DFT results

With r²SCAN, we obtain for HfCuSiAs (#129) an elastic compliance sum S11 + S12 at 0 K of 3.90 1/TPa, a s13(0 K) of -1.88 1/TPa and a s33(0 K) of 7.29 1/TPa.
Calculations on orthorhombic-I hafnium dioxide with r²SCAN yield a s11(0 K) of 2.91 1/TPa, a s22(0 K) of 3.23 1/TPa, a s33(0 K) of 2.71 1/TPa, a s12(0 K) of -0.75 1/TPa, a s13(0 K) of -0.59 1/TPa and a s23(0 K) of -0.96 1/TPa.
With r²SCAN, we obtain for MAB phase manganese aluminium boride (#65) a s11(0 K) of 2.93 1/TPa, a s22(0 K) of 3.77 1/TPa, a s33(0 K) of 5.88 1/TPa, a s12(0 K) of -0.83 1/TPa, a s13(0 K) of -0.39 1/TPa and a s23(0 K) of -1.05 1/TPa.
Calculations on trigonal tellurium with r2SCAN+rVV10 yield an elastic compliance sum S11 + S12 at 0 K of 39.4 1/TPa, a s13(0 K) of -12.9 1/TPa and a s33(0 K) of 22.6 1/TPa.
With r²SCAN, we obtain for 3R β-CuSCN (R3m) an elastic compliance sum S11 + S12 at 0 K of 12.9 1/TPa, a s13(0 K) of -2.01 1/TPa and a s33(0 K) of 5.19 1/TPa.
Calculations on CrB-type scandium monosilicide (#63) with r²SCAN yield a s11(0 K) of 6.84 1/TPa, a s22(0 K) of 4.35 1/TPa, a s33(0 K) of 5.55 1/TPa, a s12(0 K) of -0.99 1/TPa, a s13(0 K) of -2.30 1/TPa and a s23(0 K) of -0.28 1/TPa.
Calculations on Mo₃B₂ (#127) with r²SCAN yield an elastic compliance sum S11 + S12 at 0 K of 1.71 1/TPa, a s13(0 K) of -0.64 1/TPa and a s33(0 K) of 2.41 1/TPa.
Calculations on wurtz-stannite Cu₂MgSiS₄ with r²SCAN yield a s11(0 K) of 11.8 1/TPa, a s22(0 K) of 12.3 1/TPa, a s33(0 K) of 8.54 1/TPa, a s12(0 K) of -5.14 1/TPa, a s13(0 K) of -2.55 1/TPa and a s23(0 K) of -2.15 1/TPa.
With r2SCAN+rVV10, we obtain for 1T-RhTe2 (P-3m1) an elastic compliance sum S11 + S12 at 0 K of 7.37 1/TPa, a s13(0 K) of -4.27 1/TPa and a s33(0 K) of 21.4 1/TPa.
Calculations on defect chalcopyrite manganese selenogallate with r²SCAN yield an elastic compliance sum S11 + S12 at 0 K of 22.3 1/TPa, a s13(0 K) of -12.2 1/TPa and a s33(0 K) of 30.5 1/TPa.
Calculations on BaSr₃O₄ (#65) with r²SCAN yield a s11(0 K) of 7.89 1/TPa, a s22(0 K) of 7.23 1/TPa, a s33(0 K) of 8.02 1/TPa, a s12(0 K) of -1.67 1/TPa, a s13(0 K) of -2.40 1/TPa and a s23(0 K) of -1.68 1/TPa.
With r²SCAN, we obtain for inverse spinel dizinc stannate (#91) an elastic compliance sum S11 + S12 at 0 K of 5.07 1/TPa, a s13(0 K) of -3.03 1/TPa and a s33(0 K) of 8.25 1/TPa.
With r²SCAN, we obtain for mullite-type Bi₂Al₄O₉ a s11(0 K) of 6.80 1/TPa, a s22(0 K) of 6.28 1/TPa, a s33(0 K) of 4.44 1/TPa, a s12(0 K) of -2.55 1/TPa, a s13(0 K) of -0.88 1/TPa and a s23(0 K) of -1.11 1/TPa.
Calculations on Si₃C (#115) with r²SCAN yield an elastic compliance sum S11 + S12 at 0 K of 4.12 1/TPa, a s13(0 K) of -1.30 1/TPa and a s33(0 K) of 4.72 1/TPa.
Calculations on karrooite (magnesium dititanate) with r²SCAN yield a s11(0 K) of 4.47 1/TPa, a s22(0 K) of 4.77 1/TPa, a s33(0 K) of 4.58 1/TPa, a s12(0 K) of -1.99 1/TPa, a s13(0 K) of -1.17 1/TPa and a s23(0 K) of -0.82 1/TPa.